Calculated properties

bare Si(100) in the p(2×2) buckled-dimer reconstruction, surface Si atom (bonded to 3 Si, and to C of the adsorbate; 0.4 Å below the adsorbate-free surface's top heavy atom) beside intact adsorbed CF3COOH, coverage 0.85 per nm² / r²SCAN on r²SCAN+rVV10 geometries (remark: at best metastable, as a reacted form is lower) / Bader charge of Si (ground state) 0.49 e / Bader charge of Si (with the core hole, counting its charge) -0.85 e
α-quartz SiO2 in P3221, F on O's site next to a vacancy of O, charge -1, atom: Si with 3 O at 1.68 to 1.75 Å, 1 F at 1.72 Å and 1 Si at 2.37 Å, 1.2 Å from the defect / DFT-r2SCAN / Bader charge of Si (ground state) 2.89 e / change in the Bader charge of Si (from the perfect crystal) -0.34 e